DFT results

transition-state theory on r2SCAN+rVV10 gives the reaction O-H* + Ru(tmm)(CO)3 → O-Ru(CO)3(tmm·H)* (Ru(tmm)(CO)3 = tricarbonyl(trimethylenemethane)ruthenium) at a full inhibitor layer of (tert-butyl)(dimethylamino)dimethylsilane (bound by SiMe2(tBu)(NMe2) + H* → SiC6H15* + C2H7N; 2.1 per nm²) on a-SiO2 (4.1 OH/nm²) (cell footprint 1.45 nm², gas pressure set to 10 Pa) (remark: not checked against measurements; from a constrained structure, not a true saddle; one patch of a glass that a learned potential made; the product can fall back, so it assumes a further step that takes 1 s; the slab has a lower form; with estimated vibrations) a log10 of the net rate per site in s⁻¹ at 150 °C, ignoring competing reactions of -18.0, a log10 of the net rate per site in s⁻¹ at 250 °C, ignoring competing reactions of -17.3 and a log10 of the net rate per site in s⁻¹ at 350 °C, ignoring competing reactions of -16.8.
transition-state theory on r2SCAN+rVV10 gives the reaction imidazole → C3H3N2* + H* (by C-H scission, on the surface's metal atoms) on clean TiN(100) surface (cell footprint 1.16 nm², gas pressure set to 10 Pa) (remark: this method missed its lab check on sticking probabilities; its electronic state is in doubt) an Arrhenius Ea of the reaction from the adsorbed state at 250 °C of 0.89 eV, a log₁₀ of the Arrhenius prefactor for the surface reaction starting from the adsorbed state, in s⁻¹, at 250 °C of 12.5, a log10 of the rate constant from the adsorbed state in s⁻¹ at 250 °C of 4.0, a log10 of the reverse rate constant in s⁻¹ at 250 °C of 4.9 and a base-10 logarithm of the reactive sticking coefficient, 250 °C of -2.9.
HSE06 on r2SCAN geometries gives an O atom (bonded to 1 In and 2 Ga at 1.82 to 2.28 Å) in non-crystalline In-Ga oxide of metal composition In:Ga = 1:2 (quenched sample no. 1, free of defects) (remark: such values missed their lab check; a learned potential made the glass) a NQCC C_Q for ¹⁷O of 5.42 MHz.
ωB97X-D3(BJ) gives the reactant complex of the gas-phase reaction HfI4 + cyclo[NHSiH2NHSiH2] → Hf(cyclo[NSiH2NHSiH2])I3 + HI (singlet; second reactant: a molecular model of a silazane ring of two Si; surface modeled: silicon nitride) (remark: a structure keeps a stray imaginary mode) an entropy difference ΔS vs. free reactants (298 K, 1 bar) of -168.9 J/(mol K).
HISS gives F on O's site in amorphous In-Ga-Zn oxide (In:Ga:Zn = 1:3:6) (at an O site originally bonded to Zn at 1.92 Å, Zn at 1.97 Å, Ga at 2.03 Å, In at 2.23 Å, Fermi level at the conduction band minimum, against ½F2 and ½O2) (remark: a learned potential made the glass; not checked against measurements; one site in one model; the ion has left its site, so it's more like an interstitial near a neutral vacancy) a defect formation energy E^f[X^q] for q = -1 of 0.11 eV.
LAK on r2SCAN geometries predicts that an O atom (bonded to 2 Ga and 1 Zn at 1.86 to 1.98 Å) in amorphous In-Ga-Zn-O (In:Ga:Zn = 1:3:2) (quenched sample no. 5, free of defects) (remark: such values missed their lab check; a learned potential made the glass) has a NQCC C_Q for ¹⁷O of 4.88 MHz.
DFT (PBEsol) predicts that the tetragonal (P42/nmc) phase of HfO2 doped with Mn on 9.38% of cation sites, with 4.69% of the O sites vacant for charge compensation (0 GPa, Hf29Mn3O61 quasirandom supercell, single configuration) (remark: not checked against measurements; the tetragonal cell is distorted, and is tetragonal only on average) has a calculated bandgap energy (counting any defect levels) of 1.47 eV.
r2SCAN+rVV10 predicts that a top Hf atom (originally bonded to already come out onto the surface, 6.3 Å from its site, and has 6 F) carrying 1 py (py = pyridine) on fluorinated monoclinic HfO2(-111) surface at a F coverage of 18.3 nm⁻² (reconstructed surface, 1.31 nm² cell) (remark: the surface has many rebuilt forms, and lower ones may exist; the surface is metastable, as it has a lower form) has a q_Bader(Hf) of 2.83 e, a total Bader charge on the ligands of 0.19 e, a Hf atom outward displacement of -1.00 Å, a length of the shortest bond between Hf and a surface atom of 2.06 Å and a number of surface atoms still bonded to the Hf atom of 4.